Formula & Space group & Case & Functional & Remark & Result \\
\hline
gas-phase reaction WCl5(NiPr2) → WCl5 + NiPr2 & - & - & ωB97M(2)//PBE0-D3(BJ) & not checked against measurements; spin-orbit coupling is treated only roughly & enthalpy of bond dissociation at 298 K 199.4 kJ mol⁻¹ \\
Ru(0001), with a quarter layer of O in hcp hollows (2×2) & - & Ti atom (in ITi; bonded to I, and to 2 O and 2 Ru of the surface) of reacted TiI4 (split into ITi (on O and Ru) and 3 × I (on Ru)), coverage 0.99 per nm² & RPBE ΔSCF on r2SCAN+rVV10 geometries & its lab check passed, but had no case like this; its calibration, in a metal, may not carry over; other products may be lower; less sure for a transition metal in a compound & EB(Ti 2p3/2) (EF = 0, calibrated to one experimental line) 454.74 eV \\
gaseous AlMe(OSiMe3) & - & name: methyl(trimethylsiloxo)aluminium & r2SCAN-D4//ωB97X-D3(BJ) & not checked against measurements & vertical ionization energy 7.23 eV; adiabatic IE with rearrangement upon ionization 6.20 eV; electron affinity at the fixed neutral geometry 0.67 eV; EA (adiabatic) 0.97 eV; negative-ion vertical detachment energy 1.33 eV \\
dangling bond on a silicon atom with two Si and one O nearest neighbors, in the vicinity of the Al2O3/Si(001) interface & - & 0.6 Å into the Si from interface 2, the lower (001) face of Si against Al2O3, total charge +1, reaction: Si-H + H on an anion → bare Si + H2 & r2SCAN + harmonic transition-state theory & one path at one site in one model; the reactants have a lower arrangement; only H's modes are counted; no tunnelling; the same calculation in HSE06 missed its lab check & H/D KIE for the forward step at 125 °C 2.6; H/D KIE for the forward step at 400 °C 1.9 \\
neutral Cl atom interacting with a second neutral Cl atom in vacuum & - & lowest electronic state found, head-on collision, vs. center-of-mass energy & scalar-relativistic ωB97M-V & not checked against measurements & r_min(E = 1000 eV) 0.4399 Å; r_min(E = 3000 eV) 0.2783 Å \\
peracetic acid-mediated oxidation of the Si–H bond of Si(GeH3)3-H (a molecular model of SiGe) in water & - & one-step oxidation pathway at c_etchant = 1 M, model with 3 additional explicit H₂O & PBE0-D3(BJ)/SMD//B3LYP-D4 & this method missed its lab check & Gibbs energy change ΔG for forming the prereaction complex from the separated reactants at 25 °C 17.4 kJ mol⁻¹; Gibbs energy of the transition state relative to the separated reactants (Si-O forms, H-O forms, Si-H breaks, O-O breaks and H transfer, 25 °C) 107.7 kJ/mol; Gibbs free energy of the product complex relative to the separated reactants at 25 °C -381.4 kJ mol⁻¹ \\
CoTe2 & P-3m1 & r2SCAN structure & HSE06 + Boltzmann transport with a constant mean free path & the same calculation in r2SCAN missed its lab check; without dispersion, so weakly bound layers or chains may lie too far apart; so anisotropic that a polycrystal's value can lie far from the mean & apparent carrier concentration from the magnitude of the mean Hall coefficient at 295 K 1.84 ×10²² cm⁻³; 295 K Hall mobility per nm of MFP 2.13 cm² V⁻¹ s⁻¹ \\
low-density a-InGaZnO4 model with ρ = 5.53 g·cm⁻³ & - & O atom (bonded to 1 In, 2 Ga and 1 Zn at 1.90 to 2.31 Å), quenched, defect-free, sample ID 2 & r2SCAN with semicore states & such values missed their lab check; a learned potential made the glass & C_Q(¹⁷O) 2.72 MHz \\
bare AlN(10-10) & - & O atom (bonded to C, and to Al of the surface) of intact adsorbed HCOOH, coverage 1.08 per nm² & r2SCAN on r2SCAN+rVV10 geometries & at best metastable, as a reacted form is lower & atoms-in-molecules (AIM) charge on O in the ground state -1.35 e; final-state partial charge on O from Bader analysis, including the charge of the core hole -0.75 e; increase in the adsorbate's Bader electron population with the core hole (an overestimate of the charge transfer) 0.30 \\
AlBr2(C2H4)⁺ + Br + 2e⁻ channel in electron ionization of gaseous AlBr3(C2H4) & - & - & CCSD(T)//ωB97X-D3(BJ) & not checked against measurements & thermodynamic energy threshold E_thr at 0 K 10.72 eV \\
amorphous ZrSiO4 & - & reaction Zr-O + H2O → Zr-OH + H-O of one molecule with one Zr-O bond, at one 2.12 Å bond picked as typical, with the attacked Zr bonded to 7 O, and the leaving O to 3 Zr at angles of 109° and 132° to the bond, in the product & r2SCAN+rVV10 & a learned potential made the glass; other bonds change too; the attacked bond doesn't fully break & QTAIM charge of the attacked Zr center 2.68 e; net atomic charge of the leaving O from Bader analysis -1.32 e; Bader charge of the molecule-derived O -1.28 e; partial charge (Bader) on the transferred H 0.66 e \\
a-Ga2O3 & - & O atom (bonded to 3 Ga; to 2 Ga without the defect; 3.65 Å from the defect) at interstitial H (charge -1; as a hydroxyl; nearest metals Ga at 2.5 Å, Ga at 2.5 Å, Ga at 2.6 Å, Ga at 2.7 Å and Ga at 2.7 Å) & r²SCAN & such values missed their lab check; a learned potential made the glass; metals trap two of the electrons, and in HSE06 such forms are almost never as stable as charge +1; includes a lasting rearrangement of the glass & C_Q(¹⁷O) 4.83 MHz; quadrupole asymmetry parameter η 0.43 \\
4H-carborundum & No. 186 & vanadium-on-Si substitution, 1×10²⁰ defects per cm³ on Si k sites of the 4H polytype, -1 charge state, 2 unpaired electrons each, excluding scattering by free carriers, orientationally averaged & r2SCAN + T-matrix and Boltzmann transport & this method missed its lab check on dopants that give free carriers; the defect's scattering is probably a little low; leaves out scattering by the defect's spin or reorientation & lattice thermal conductivity at 300 K with defect scattering from force-constant changes only 273 W m-1 K-1 \\
two-atom system of uncharged Sr and La in free space & - & lowest state found, E(AB) − E(A) − E(B) & scalar-relativistic PBE0 & not checked against measurements & potential energy of interaction with the atoms 0.8 Å apart 616.1 eV; potential energy of interaction with the atoms 0.9 Å apart 397.2 eV; potential energy of interaction with the atoms 1 Å apart 266.6 eV; potential energy of interaction with the atoms 1.1 Å apart 183.0 eV; potential energy of interaction with the atoms 1.2 Å apart 126.8 eV; potential energy of interaction with the atoms 1.3 Å apart 88.14 eV \\
the gas-phase reaction MoHI3 → MoI2 + HI & - & - & transition-state theory on CCSD(T)//ωB97M-V & not checked against measurements; the program warned about an electronic state; the products need a change of spin & base-10 logarithm of the high-pressure limiting rate constant (in s⁻¹) at 200 °C -15.7; base-10 logarithm of the high-pressure limiting rate constant (in s⁻¹) at 300 °C -10.4; base-10 logarithm of the high-pressure limiting rate constant (in s⁻¹) at 400 °C -6.8 \\
cubic iridium & No. 225 & under uniaxial compression along [111], all other stress components relaxed & r²SCAN & not checked against measurements; in r2SCAN an instability sets in before the peak & compressive σ_ideal (Cauchy stress, first peak) 105.5 GPa; compressive strain (L0 − L)/L0 at the stress peak 14.5 %; ratio of theoretical strength to Young's modulus (σth/E) 0.157 \\
GaN(0001) with NH3 on one quarter of the topmost Ga atoms and NH2 on all the others & - & band of the antisymmetric deformation of NH3 bonded to Ga (mixed with the scissor of NH2 bonded to Ga; 6 modes per cell), simulation cell of 1.0 nm² & PBEsol & not checked against measurements; the slab has an unscreened polarization field; rough, from few k-points & IR band intensity per simulation cell (sum over both field directions parallel to the surface) 11 km/mol \\
HfSiO4 & I41/amd & vacancy of Hf next to interstitial H, charge 0, spin 1/2, about C1 symmetry, nucleus: Hf with 8 O at 2.11 to 2.27 Å, 4.17 Å from the atom with the most spin & DD-PBE0 on HSE06 geometries & this charge is never the stable one & local spin population from Voronoi analysis 0.000 electrons \\
gas-phase reaction Ti(NMe2)4(OMe2) → Ti(NMe2)4 + Me2O & - & - & PBE0-D3(BJ) & not checked against measurements; a ligand is only loosely held & enthalpy of bond dissociation at 298 K 13.6 kJ mol⁻¹; reaction entropy change at 298 K, 1 bar 142 J/(mol K) \\
gaseous WHF & - & name: fluorohydridotungsten & PBE0-D3(BJ)//ωB97X-D3(BJ) & not checked against measurements & vertical ionization energy 8.58 eV; adiabatic ionisation energy 8.35 eV; electron affinity at the fixed neutral geometry 0.94 eV \\
gaseous Cr(CO)6 & - & name: hexacarbonylchromium & r2SCAN-D4//ωB97X-D3(BJ) & - & vertical ionization energy 8.81 eV \\
one In atom on free-standing monolayer 1H-TaS2 with one Ta vacancy & - & - & RPBE on rev-vdW-DF2 geometries & the same calculation in r2SCAN+rVV10 missed its lab check & −ΔE_ads at the most stable site, relative to the free atom 3.80 eV; energy of the lowest-energy site referenced to the adatom on the pristine sheet -1.23 eV \\
bixbyite In2O3 & Ia-3 & Be on In's site, charge -1, on the In site with 6 O at 2.13 to 2.23 Å & r²SCAN & such values missed their lab check, which had only other elements & ΔEB(In 3d) relative to the perfect crystal (initial state, mean of 2 atoms 3.2 Å from the defect centre) -0.23 eV; In 3d binding energy shift from the defect-free crystal in the initial-state approximation, for one atom 3.3 Å from the defect centre (lower value of 2 site types at this distance) -0.47 eV; In 3d BE shift vs. defect-free bulk in the initial-state approximation (single atom 3.3 Å from the defect centre, higher-valued of 2 environments at this distance) -0.15 eV; In 3d binding energy shift from the defect-free crystal in the initial-state approximation, for one atom 3.4 Å from the defect centre (lower value of 2 site types at this distance) -0.44 eV; In 3d BE shift vs. defect-free bulk in the initial-state approximation (single atom 3.4 Å from the defect centre, higher-valued of 2 environments at this distance) -0.23 eV; initial-state In 3d core-level binding energy shift relative to the pristine crystal for an atom 3.5 Å from the defect center -0.31 eV \\
gaseous ZnMe(OEt) & - & name: ethoxo(methyl)zinc & binary-encounter-Bethe (BEB) theory on Hartree-Fock orbitals with an ωB97M-V threshold & not checked against measurements & total electron impact ionisation cross-section at 70 eV 12.9 Å²; total electron impact ionisation cross-section at 100 eV 12.9 Å²; total electron impact ionisation cross-section at 200 eV 10.7 Å²; total electron impact ionisation cross-section at 500 eV 6.65 Å²; total electron impact ionisation cross-section at 1000 eV 4.17 Å² \\
YAuGe & P63mc & r2SCAN structure & LAK & - & average carrier speed at the Fermi level 4.18 ×10⁵ m/s \\
H-passivated diamond(111) with a single H on each top-layer C & - & band of the rock of CH3 bonded to Si (mixed with the motion of the slab's own bonds; the higher in wavenumber of 2 such; 3 modes per cell) at the reacting site after the step C-H* + SiMe3(NMe2) → C-SiMe3* + HNMe2, simulation cell of 0.9 nm² & rev-vdW-DF2 & not checked against measurements; the product may have lower forms; less sure, as it couples to atoms that were held & infrared intensity I⊥ (per cell, field perpendicular to the surface plane) 27 km/mol \\
the reaction Al(iPr-amd)Cl2* → AlCl2* + iPr-amd* on Al-terminated θ-CuAl2(001) & - & iPr-amd: N,N'-diisopropylacetamidinate & rev-vdW-DF2 & this method puts whole depositions too far uphill & ΔEr (each adsorbed species calculated separately) -0.09 eV \\
amorphous In-Ga-Zn oxide (In:Ga:Zn = 1:1:2) & - & Zn atom (bonded to 4 O; 3.83 Å from the defect) at an O vacancy holding one H (charge -1; as H on metal; the missing O was bonded to 2 In and 2 Zn; nearest metals Zn at 1.6 Å, In at 1.9 Å, Zn at 2.3 Å, In at 2.8 Å and Zn at 3.5 Å) & r²SCAN & not checked against measurements; a learned potential made the glass; metals trap two of the electrons, and in HSE06 such forms are almost never as stable as charge +1; without the cell's charged background, about 0.2 eV higher per unit of positive charge; with the core hole its sign may differ & Zn 1s binding energy shift in the initial-state approximation, relative to the Zn mean in the pristine film -0.01 eV; initial-state Zn 1s core-level binding energy shift relative to the same atom in the defect-free structure 0.23 eV \\
H2* + I* → HI* + H* on the silicon-terminated (112) surface of tetragonal MoSi2 & - & - & optB88-vdW//rev-vdW-DF2 & the same calculation in rev-vdW-DF2 missed its lab check & activation energy relative to the separately adsorbed reactants 0.94 eV \\
cubic molybdenum & No. 229 & N(i) migration, highest-energy TS for 3D migration, N neighbors: 4 Mo & r²SCAN & - & d_min(N-Mo) 1.95 Å; d(N–nearest ideal Mo site) 1.76 Å; N hop length 1.58 Å \\
amorphous Si2N2O surface terminated with 1.7 NH2, 3.4 OH and 3.4 NH groups per nm² & - & reaction O-H* + HfCp(NMe2)3 → O-Hf(C5H5)(NMe2)2* + HNMe2 (HfCp(NMe2)3 = (cyclopentadienyl)tris(dimethylamido)hafnium), supercell area of 1.18 nm² & r2SCAN+rVV10 & its edge-sharing tetrahedra may be unusually reactive; one patch of a glass that a learned potential made; the slab has a lower form & d(Hf–O) of the new bond in the product 1.99 Å \\
monoclinic hafnium dioxide & No. 14 & interstitial B atom (B(i)), charge +1, C1 symmetry, local vibrational mode: the 2nd highest of 2, an asymmetric O-B-O stretch & r²SCAN & its lab check passed, but had no case like this & harmonic vibrational frequency shift on substituting ¹⁰B for the defect's ¹¹B 33.5 cm⁻¹; ¹⁶O → ¹⁸O isotope shift of the harmonic frequency for an O atom 1.43 Å from the defect B atom -11.5 cm⁻¹ \\